Calculated properties

near-interface Al_In in an a-Al<sub>2</sub>O<sub>3</sub>/a-In<sub>3</sub>GaZn<sub>2</sub>O<sub>8</sub> stack, 0.1 Å into the amorphous Al2O3 from interface 1 by r²SCAN (remark: one site in one model; one charge is only metastable; the glass itself may hold the carrier; the same calculation in HSE06 missed its lab check) → ε(+2/+1) − E<sub>VBM</sub>, a-In<sub>3</sub>GaZn<sub>2</sub>O<sub>8</sub> 0.08 eV, ε(+2/0) − E<sub>VBM</sub>, a-In<sub>3</sub>GaZn<sub>2</sub>O<sub>8</sub> 0.05 eV, ε(+1/0) − E<sub>VBM</sub>, a-In<sub>3</sub>GaZn<sub>2</sub>O<sub>8</sub> 0.01 eV